Computed values

isolated slab with 6 metal-atom layers built from bulk P21/c ZrO2 in the (100) orientation, 1×2 surface cell, no adsorbates by one-shot HSE06 on r2SCAN+rVV10 orbitals and geometries (remark: not checked against measurements; the k-mesh can miss a band edge) → ionisation energy (mean of both faces) 8.26 eV, electron affinity (mean of both faces) 3.16 eV, calculated band gap (counting any surface states) 5.1 eV
freestanding HfO2 membrane with (211) faces and 3 cation layers, derived from the antipolar orthorhombic Pbca polymorph, 10.0 x 5.2 x 5.0 Å reference cell for hkl, uncovered surfaces by one-shot HSE06 on r2SCAN+rVV10 orbitals and geometries (remark: this method missed its lab check; the k-mesh can miss a band edge) → ionisation energy (from the bulk band edge, mean of both faces) 8.36 eV